Computed values

| compound | symmetry | functional | volume [Å³ per atom] |
|---|---|---|---|
| Ru2Pt | P-6m2 | HSEsol | 13.6 |
| TaIrCoNi | I-4m2, No. 119 | HSE06 | 13.5 |
| NaKInGaF6 | F-43m, No. 216 | r²SCAN | 14.3 |
| LaAu4 | I4/mmm | PET-OMat-S (machine-learned potential) | 22.1 |
| Ba2LuNbO6 | Fm-3m | BEEF-vdW | 15.2 |
| K3Ca2F7 | I4/mmm, No. 139 | PET-MAD-S 1.6 (machine-learned potential) | 17.8 |
| CuGa3P2Se2 | P-4m2, No. 115 | PET-OMAD-S (machine-learned potential) | 20.8 |
| HfZrMo2Ge2 | I4mm, No. 107 | LDA | 16.8 |